compound & case & functional & remark & stable charge with the Fermi level at the VBM of Si [e] & stable charge with the Fermi level at the CBM of Si [e] \\
\hline
nitrided SiO2 on Si(001) & Si dangling bond (backed by three Si, a centre of the Pb family) near the interface, distance from interface 1 into the Si: 1.0 Å & TASK & one site in one model; shallow levels aren't counted & 0.00 & -1 \\